Compound  Symmetry  Theory  Result
hexagonal scandium iridium zinc germanide (Sc₃IrZn₃Ge₂)  P6̄2m  r2SCAN  a-axis resistivity at room temperature 50 micro-ohm cm; ρc(300 K) 56 micro-ohm cm
InSb-IV  Cmcm  r2SCAN  a-axis resistivity at room temperature 20 micro-ohm cm; 300 K resistivity in the b direction 21 micro-ohm cm; ρc(300 K) 100 micro-ohm cm
Sc5Ge3S  P63/mcm  r2SCAN  a-axis resistivity at room temperature 110 micro-ohm cm; ρc(300 K) 98 micro-ohm cm
NiAs-type NiBi  P63/mmc  PBEsol + spin-orbit coupling  a-axis resistivity at room temperature 12 micro-ohm cm; ρc(300 K) 16 micro-ohm cm
HfZrC2  R-3m  PBEsol + spin-orbit coupling  a-axis resistivity at room temperature 15 micro-ohm cm; ρc(300 K) 15 micro-ohm cm
LaAg2Si2  I4/mmm  r2SCAN  a-axis resistivity at room temperature 15 micro-ohm cm; ρc(300 K) 15 micro-ohm cm
hexagonal tungsten nickel phosphide (WNiP)  P6̄2m  PBEsol + spin-orbit coupling  a-axis resistivity at room temperature 110 micro-ohm cm; ρc(300 K) 110 micro-ohm cm
hexagonal intermetallic EuAg₅  P6/mmm  PBEsol  a-axis resistivity at room temperature 14 micro-ohm cm; ρc(300 K) 6.1 micro-ohm cm
ζ-Ti₄N₃  -  r2SCAN  a-axis resistivity at room temperature 47 micro-ohm cm; ρc(300 K) 32 micro-ohm cm
tetragonal niobium antimonide (Nb₅Sb₄)  I4/m  r2SCAN  a-axis resistivity at room temperature 62 micro-ohm cm; ρc(300 K) 42 micro-ohm cm
orthorhombic intermetallic SrMg₂Pt  Cmcm  PBEsol + spin-orbit coupling  a-axis resistivity at room temperature 24 micro-ohm cm; 300 K resistivity in the b direction 32 micro-ohm cm; ρc(300 K) 15 micro-ohm cm
hexagonal intermetallic YAuSn  P6₃mc  r2SCAN  a-axis resistivity at room temperature 38 micro-ohm cm; ρc(300 K) 120 micro-ohm cm
tetragonal intermetallic ScMgRh₄Al₂  P4/mmm  r2SCAN  a-axis resistivity at room temperature 5.0 micro-ohm cm; ρc(300 K) 4.1 micro-ohm cm
tetragonal strontium silver silicide (SrAg₂Si₂)  I4/mmm  r2SCAN  a-axis resistivity at room temperature 12 micro-ohm cm; ρc(300 K) 7.7 micro-ohm cm
orthorhombic strontium nickel germanide (SrNiGe)  Pnma  r2SCAN  a-axis resistivity at room temperature 150 micro-ohm cm; 300 K resistivity in the b direction 39 micro-ohm cm; ρc(300 K) 58 micro-ohm cm
trigonal intermetallic HfRh₃Zn₂  P3̄m1  PBEsol + spin-orbit coupling  a-axis resistivity at room temperature 10 micro-ohm cm; ρc(300 K) 14 micro-ohm cm
orthorhombic strontium palladium phosphide (Sr₂Pd₃P₃)  Immm  r2SCAN  a-axis resistivity at room temperature 33 micro-ohm cm; 300 K resistivity in the b direction 43 micro-ohm cm; ρc(300 K) 98 micro-ohm cm
BiCu3Se4  I-42m  r2SCAN  a-axis resistivity at room temperature 62 micro-ohm cm; ρc(300 K) 78 micro-ohm cm
tetragonal hafnium selenide (Hf₃Se₂)  I4/mmm  PBEsol + spin-orbit coupling  a-axis resistivity at room temperature 22 micro-ohm cm; ρc(300 K) 110 micro-ohm cm
tetragonal strontium rhodium zinc arsenide (Sr₂Rh₄ZnAs₃)  P4̄m2  r2SCAN  a-axis resistivity at room temperature 52 micro-ohm cm; ρc(300 K) 53 micro-ohm cm
BaNi2P2  I4/mmm  r2SCAN  a-axis resistivity at room temperature 26 micro-ohm cm; ρc(300 K) 76 micro-ohm cm
hexagonal titanium germanide (Ti₂Ge)  P6̄2m  r2SCAN  a-axis resistivity at room temperature 92 micro-ohm cm; ρc(300 K) 16 micro-ohm cm
Ir2NbAl  P4/mmm  PBEsol + spin-orbit coupling  a-axis resistivity at room temperature 11 micro-ohm cm; ρc(300 K) 9.3 micro-ohm cm
Zr₂InC MAX phase  P6₃/mmc  r2SCAN  a-axis resistivity at room temperature 11 micro-ohm cm; ρc(300 K) 63 micro-ohm cm
orthorhombic rhodium silicide (Rh₃Si₄)  Pnma  PBEsol  a-axis resistivity at room temperature 86 micro-ohm cm; 300 K resistivity in the b direction 16 micro-ohm cm; ρc(300 K) 34 micro-ohm cm
tetragonal intermetallic Pt₂PdIn  P4/mmm  r2SCAN  a-axis resistivity at room temperature 18 micro-ohm cm; ρc(300 K) 22 micro-ohm cm
tetragonal niobium palladium phosphide (Nb₅Pd₄P₄)  I4/m  r2SCAN  a-axis resistivity at room temperature 71 micro-ohm cm; ρc(300 K) 67 micro-ohm cm
tetragonal barium palladium germanide (BaPdGe₃)  I4mm  r2SCAN  a-axis resistivity at room temperature 19 micro-ohm cm; ρc(300 K) 35 micro-ohm cm
HfNiAu  I4mm  r2SCAN  a-axis resistivity at room temperature 12 micro-ohm cm; ρc(300 K) 18 micro-ohm cm
trigonal platinum telluride (PtTe₂)  P3̄m1  r2SCAN  a-axis resistivity at room temperature 34 micro-ohm cm; ρc(300 K) 33 micro-ohm cm
orthorhombic intermetallic PrAuAl  Pnma  r2SCAN  a-axis resistivity at room temperature 87 micro-ohm cm; 300 K resistivity in the b direction 69 micro-ohm cm; ρc(300 K) 120 micro-ohm cm
trigonal magnesium aluminum silicide (MgAl₂Si₂)  P3̄m1  r2SCAN  a-axis resistivity at room temperature 79 micro-ohm cm; ρc(300 K) 62 micro-ohm cm